ScNi₄Cu (space group F-43m, #216)
functional: PBEsol
lowest Γ-point phonon frequency excluding acoustic modes (imaginary reported as negative): 116.4 cm^-1

NaAg₂BiCl₆ (space group R3, #146)
functional: r2SCAN
ω_max(Γ) of the simulation cell: 251.8 cm^-1